Calculated properties

## MgZn5O6 in P3m1, +2% biaxial strain in the (0001) plane, other dimensions held
DFT-PBEsol results
remark: doubtful: the differences between the cells may be largely numerical noise or rounding
electron effective mass: 0.17 m0